{"formula": "CoAl", "sg": "Pm-3m", "case": "free-standing (110) slab, 0.8 nm thick,, 4 atomic layers, with 8.9 Cl atoms/nm² adsorbed in an ordered layer on the top face", "xc": "PBEsol", "adsorption height of Cl relative to the highest film atom [angstrom]": 1.72, "smallest Cl adatom–Co nearest-neighbour separation [angstrom]": 2.24, "smallest Cl adatom–Al nearest-neighbour separation [angstrom]": 2.43}
{"formula": "Al3Sc", "sg": "Pm-3m", "case": "free-standing 0.72 nm thick (110) film, 5 atomic layers, both faces Al-terminated, with 4.2 Cl atoms/nm² adsorbed in an ordered layer on the top face", "xc": "r²SCAN", "adsorption height of Cl relative to the highest film atom [angstrom]": 1.88, "smallest Cl adatom–Al nearest-neighbour separation [angstrom]": 2.36}
{"formula": "RuAl", "sg": "Pm-3m", "case": "free-standing 0.78 nm thick (111) film, 9 atomic layers, both faces Al-terminated, with 6.5 Cl atoms/nm² adsorbed in an ordered layer on the top face", "xc": "r²SCAN", "adsorption height of Cl relative to the highest film atom [angstrom]": 1.67, "smallest Cl adatom–Al nearest-neighbour separation [angstrom]": 2.24, "smallest Cl adatom–Ru nearest-neighbour separation [angstrom]": 2.53}